the aqueous oxidation of the Ge-Si bond of GeH2(SiH3)-SiH3 (a cluster model of SiGe) by H2O2 with H3O⁺, 3 further explicit waters, etchant at 1 mol/L, its parts already together, one-step oxidation | B3LYP-D4/C-PCM (remark: this method missed its lab check; ωB97M-V's barriers for Ge and SiGe are far above those from measured etch rates) | Gibbs energy rise at 25 °C (between the two points that set ωB97M-V's barrier): 120.7 kJ/mol
aqueous-phase Si–O bond-breaking reaction between H2SO4 and Si(OH)3-OH, 3 extra explicit H2O, [preassociated etchant] = 1 M, associative mechanism | B3LYP-D4/C-PCM (remark: this method missed its lab check) | Gibbs energy rise at 25 °C (between the two points that set ωB97M-V's barrier): 50.8 kJ/mol
aqueous-phase Si–O bond scission by HF + H3O⁺ in the SiO2 model cluster Si(OSiH3)2Cl-OSiH3, 3 extra explicit H2O, [preassociated etchant] = 1 M, associative mechanism | B3LYP-D4/C-PCM (remark: this method missed its lab check) | Gibbs energy rise at 25 °C (between the two points that set ωB97M-V's barrier): 79.3 kJ/mol
Si–C scission (cluster: Si(OH)2F-CH3, model for: low-k OSG, etchant: aq. OH⁻), 1 M etchant, 3 more waters treated explicitly, associative channel | B3LYP-D4/C-PCM (remark: this method missed its lab check) | Gibbs energy rise at 25 °C (between the two points that set ωB97M-V's barrier): 164.9 kJ/mol
the aqueous cleavage of the Si-F bond of SiH3-F by water, 3 further explicit waters, in pure water, associative path | B3LYP-D4/C-PCM (remark: this method missed its lab check) | Gibbs energy rise at 25 °C (between the two points that set ωB97M-V's barrier): 63.6 kJ/mol
the aqueous cleavage of the Zr-O bond of Zr(OH)3-OSi(OH)3 (a cluster model of a silicate of Zr) by F⁻, 3 further explicit waters, etchant at 1 mol/L, a path on which the metal first binds the new group | B3LYP-D4/C-PCM (remark: this method missed its lab check; the metal has fewer neighbors than in many solids, so may react far more easily than its film; the metal may hold too few waters; ωB97M-V's barriers on metals are below measured ones; forms with a further bridge, which can be much lower, were left out) | Gibbs energy rise at 25 °C (between the two points that set ωB97M-V's barrier): 46.6 kJ/mol
aqueous cleavage of the Si-O bond of Si(OSi(OH)3)2F-OSi(OH)3 (a cluster model of SiO2) by HF2⁻, 1 M etchant, 3 more waters treated explicitly, associative channel | B3LYP-D4/C-PCM (remark: this method missed its lab check) | Gibbs energy rise at 25 °C (between the two points that set ωB97M-V's barrier): 54.7 kJ/mol
neutral Si–N hydrolysis of SiF3-NH2 (Si3N4 cluster model) in water, model with 3 extra explicit waters, reacting associatively in pure water | B3LYP-D4/C-PCM (remark: this method missed its lab check; ωB97M-V's Si-N barriers are far below those from measured etch rates) | Gibbs energy rise at 25 °C (between the two points that set ωB97M-V's barrier): 34.8 kJ/mol
Ge–Si bond cleavage by aqueous OH⁻ in Ge(OSiH3)2(SiH3)-SiH3 (a cluster model of SiGe beneath its native oxide), 1 M etchant, 3 more waters treated explicitly, associative channel | B3LYP-D4/C-PCM (remark: this method missed its lab check; rough, as its top isn't a saddle; ωB97M-V's barriers for Ge and SiGe are far above those from measured etch rates) | Gibbs energy rise at 25 °C (between the two points that set ωB97M-V's barrier): 83.4 kJ/mol
the aqueous cleavage of the Si-N bond of Si(OH)3-NHSiH3 (a cluster model of silicon nitride) by water (helped by HF), 3 further explicit waters, etchant at 1 mol/L, associative path | B3LYP-D4/C-PCM (remark: this method missed its lab check; ωB97M-V's Si-N barriers are far below those from measured etch rates) | Gibbs energy rise at 25 °C (between the two points that set ωB97M-V's barrier): 41.7 kJ/mol
the aqueous cleavage of the Si-O bond of Si(CH3)3-OH (a cluster model of a low-k organosilicate) by HF2⁻, 3 further explicit waters, etchant at 1 mol/L, direct path with no adduct | B3LYP-D4/C-PCM (remark: this method missed its lab check) | Gibbs energy rise at 25 °C (between the two points that set ωB97M-V's barrier): 89.9 kJ/mol
aqueous Si(OSiH3)2(OH)-OH + HF reaction (Si–O cleavage, SiO2 cluster model), 1 M etchant, 3 more waters treated explicitly, associative channel | B3LYP-D4/C-PCM (remark: this method missed its lab check) | Gibbs energy rise at 25 °C (between the two points that set ωB97M-V's barrier): 63.6 kJ/mol
the aqueous cleavage of the Ti-N bond of Ti(OH)3-NHTi(OH)3 (a cluster model of the oxidised surface of a nitride of Ti) by H2O2 (keeping its O-O bond), 3 further explicit waters, etchant at 1 mol/L, a path on which the metal first binds the new group | B3LYP-D4/C-PCM (remark: this method missed its lab check; the metal has fewer neighbors than in many solids, so may react far more easily than its film; the metal may hold too few waters; ωB97M-V's barriers on metals are below measured ones; forms with a further bridge, which can be much lower, were left out) | Gibbs energy rise at 25 °C (between the two points that set ωB97M-V's barrier): 25.3 kJ/mol
aqueous WO2(OH)-OWO2OH + H2SO4 reaction (W–O cleavage, WO3 cluster model), via initial addition of the incoming ligand to the metal, 1 M etchant as a preformed complex, 3 added explicit waters | B3LYP-D4/C-PCM (remark: this method missed its lab check; a lower path may exist; the metal has fewer neighbors than in many solids, so may react far more easily than its film; the metal may hold too few waters; ωB97M-V's barriers on metals are below measured ones; forms with a further bridge, which can be much lower, were left out) | Gibbs energy rise at 25 °C (between the two points that set ωB97M-V's barrier): 57.7 kJ/mol
Sn-O bond-breaking step in wet etching of SnO2 (modeled by the Sn(OH)3-OSn(OH)3 cluster) by liquid water, +4 explicit H2O, pure H2O, hydrolysis | B3LYP-D4/C-PCM (remark: this method missed its lab check; the metal has fewer neighbors than in many solids, so may react far more easily than its film; the metal may hold too few waters; ωB97M-V's barriers on metals are below measured ones; forms with a further bridge, which can be much lower, were left out) | Gibbs energy rise at 25 °C (between the two points that set ωB97M-V's barrier): 43.5 kJ/mol
aqueous-phase Si–O bond-breaking reaction between HF and Si(OH)3-OH, 1 M etchant, 3 more waters treated explicitly, associative channel | B3LYP-D4/C-PCM (remark: this method missed its lab check) | Gibbs energy rise at 25 °C (between the two points that set ωB97M-V's barrier): 66.6 kJ/mol
aqueous cleavage of the Zn-O bond of Zn(OH)(H2O)2-OIn(OH)2(H2O) (a cluster model of an oxide of In, Ga, Zn or Sn, such as IGZO or ITO) by HF with H3O⁺, via initial addition of the incoming ligand to the metal, 1 M etchant as a preformed complex, 3 added explicit waters | B3LYP-D4/C-PCM (remark: this method missed its lab check; the metal has fewer neighbors than in many solids, so may react far more easily than its film; the metal may hold too few waters; ωB97M-V's barriers on metals are below measured ones; forms with a further bridge, which can be much lower, were left out) | Gibbs energy rise at 25 °C (between the two points that set ωB97M-V's barrier): 40.7 kJ/mol
Ge–Si bond-breaking reaction in the etching of SiGe by aqueous HF2⁻ with NH4⁺, modeled by the Ge(SiH3)(OH)2-SiH3 cluster, 3 extra explicit H2O, [preassociated etchant] = 1 M, associative mechanism | B3LYP-D4/C-PCM (remark: this method missed its lab check; ωB97M-V's barriers for Ge and SiGe are far above those from measured etch rates) | Gibbs energy rise at 25 °C (between the two points that set ωB97M-V's barrier): 145.1 kJ/mol
Si–H bond-breaking reaction of SiGe with HF in aqueous media (cluster model: Si(GeH3)(OH)2–H), 1 M etchant, 3 more waters treated explicitly, associative channel | B3LYP-D4/C-PCM (remark: this method missed its lab check) | Gibbs energy rise at 25 °C (between the two points that set ωB97M-V's barrier): 74.9 kJ/mol
aqueous cleavage of the Si-O bond of Si(CH(CH3)2)(OH)2-OSiH3 (a cluster model of a low-k film or a silane's monolayer) by acid hydrolysis with H3O⁺, 1 M etchant, 3 more waters treated explicitly, associative channel | B3LYP-D4/C-PCM (remark: this method missed its lab check; probably too high, as the hydronium must stay beside the bond) | Gibbs energy rise at 25 °C (between the two points that set ωB97M-V's barrier): 106.5 kJ/mol
breaking of the silicon-silicon bond in SiH(SiH3)2-SiH3 (a molecular model of silicon) by HCl under aqueous conditions, adduct-free direct pathway, 1 M etchant as a preformed complex, 3 added explicit waters | B3LYP-D4/C-PCM (remark: this method missed its lab check) | Gibbs energy rise at 25 °C (between the two points that set ωB97M-V's barrier): 152.3 kJ/mol
aqueous cleavage of the Ga-O bond of Ga(OH)2(H2O)-OZn(OH)(H2O)2 (a cluster model of an oxide of In, Ga, Zn or Sn, such as IGZO or ITO) by HF with H3O⁺, via initial addition of the incoming ligand to the metal, 1 M etchant as a preformed complex, 3 added explicit waters | B3LYP-D4/C-PCM (remark: this method missed its lab check; the metal has fewer neighbors than in many solids, so may react far more easily than its film; the metal may hold too few waters; ωB97M-V's barriers on metals are below measured ones; forms with a further bridge, which can be much lower, were left out) | Gibbs energy rise at 25 °C (between the two points that set ωB97M-V's barrier): 63.3 kJ/mol
aqueous Ga(OH)2(H2O)-PH2 + HF reaction (Ga–P cleavage, GaP cluster model), no further explicit waters, etchant at 1 mol/L, a path on which the metal first binds the new group | B3LYP-D4/C-PCM (remark: this method missed its lab check; the metal has fewer neighbors than in many solids, so may react far more easily than its film; the metal may hold too few waters; ωB97M-V's barriers on metals are below measured ones) | Gibbs energy rise at 25 °C (between the two points that set ωB97M-V's barrier): 70.7 kJ/mol
the aqueous cleavage of the Si-N bond of SiF3-NHSiH3 (a cluster model of silicon nitride) by water (helped by ethylenediamine), 3 further explicit waters, etchant at 1 mol/L, associative path | B3LYP-D4/C-PCM (remark: this method missed its lab check; another path, with a much lower barrier, may be taken instead; ωB97M-V's Si-N barriers are far below those from measured etch rates) | Gibbs energy rise at 25 °C (between the two points that set ωB97M-V's barrier): 48.5 kJ/mol
aqueous-phase silicon–nitrogen bond scission by H3PO4 in silicon oxynitride modeled as the Si(OSiH3)2(OH)-NHSiH3 cluster, 1 M etchant, 3 more waters treated explicitly, associative channel | B3LYP-D4/C-PCM (remark: this method missed its lab check; ωB97M-V's Si-N barriers are far below those from measured etch rates) | Gibbs energy rise at 25 °C (between the two points that set ωB97M-V's barrier): 41.2 kJ/mol
the aqueous cleavage of the Si-Si bond of Si(SiH3)2(OH)-SiH3 (a cluster model of silicon) by F⁻, no further explicit waters, etchant at 1 mol/L, associative path | B3LYP-D4/C-PCM (remark: this method missed its lab check; with so few waters the separated reactants lie too high, so the etchant seems too reactive) | Gibbs energy rise at 25 °C (between the two points that set ωB97M-V's barrier): 26.6 kJ/mol
the aqueous cleavage of the Ti-N bond of TiF3-NH2 (a cluster model of the oxidised surface of a nitride of Ti) by HF with H3O⁺, 3 further explicit waters, etchant at 1 mol/L, its parts already together, a path on which the metal first binds the new group | B3LYP-D4/C-PCM (remark: this method missed its lab check; the metal has fewer neighbors than in many solids, so may react far more easily than its film; the metal may hold too few waters; ωB97M-V's barriers on metals are below measured ones) | Gibbs energy rise at 25 °C (between the two points that set ωB97M-V's barrier): 60.2 kJ/mol
aqueous-phase reaction of H3PO4 with SiH2(OSiH3)–OSiH3 (hydrogen silsesquioxane cluster model) that breaks the Si–O bond, 1 M etchant, 3 more waters treated explicitly, associative channel | B3LYP-D4/C-PCM (remark: this method missed its lab check) | Gibbs energy rise at 25 °C (between the two points that set ωB97M-V's barrier): 69.5 kJ/mol
the aqueous cleavage of the Si-N bond of Si(OSiH3)3-NHSiH3 (a cluster model of silicon oxynitride) by OH⁻, 3 further explicit waters, etchant at 1 mol/L, associative path | B3LYP-D4/C-PCM (remark: this method missed its lab check; ωB97M-V's Si-N barriers are far below those from measured etch rates) | Gibbs energy rise at 25 °C (between the two points that set ωB97M-V's barrier): 55.5 kJ/mol
the aqueous cleavage of the Si-O bond of Si(SiH3)3-OH (a cluster model of silicon) by HF2⁻, 3 further explicit waters, etchant at 1 mol/L, associative path | B3LYP-D4/C-PCM (remark: this method missed its lab check) | Gibbs energy rise at 25 °C (between the two points that set ωB97M-V's barrier): 65.8 kJ/mol
OH⁻ attack on a WO2(OH)-OWO2OH cluster representing WO3 with W–O bond rupture in aqueous medium, 3 additional explicit water molecules, 1 M etchant, hydrolysis | B3LYP-D4/C-PCM (remark: this method missed its lab check; the metal has fewer neighbors than in many solids, so may react far more easily than its film; the metal may hold too few waters; ωB97M-V's barriers on metals are below measured ones; forms with a further bridge, which can be much lower, were left out) | Gibbs energy rise at 25 °C (between the two points that set ωB97M-V's barrier): 37.2 kJ/mol
reaction in water of the H2PO4⁻ anion with the silicon nitride model compound Si(NH2)2F-NHSiH3 to break the Si–N bond, 1 M etchant, 3 more waters treated explicitly, associative channel | B3LYP-D4/C-PCM (remark: this method missed its lab check; probably overstates the barrier, as another protonated group would leave first; rough, as its top isn't a saddle; ωB97M-V's Si-N barriers are far below those from measured etch rates) | Gibbs energy rise at 25 °C (between the two points that set ωB97M-V's barrier): 37.1 kJ/mol